DFT results

Task: estimate the r2SCAN meta-GGA result for intermetallic Y2CuGa (Fm-3m).
Answer: density of electronic states g(E) within roughly 0.2 eV on either side of the Fermi level 0.621 states/eV per atom and mean magnitude of the group velocity on the Fermi surface 3.233 10⁵ m/s

Task: estimate the GGA-PBEsol result for the (1 0 0) surface of lanthanum palladium antimonide (LaPd2Sb2) (P4/nmm) (4.6 Å film).
Answer: density of electronic states g(E) within roughly 0.2 eV on either side of the Fermi level 0.558 states/eV per atom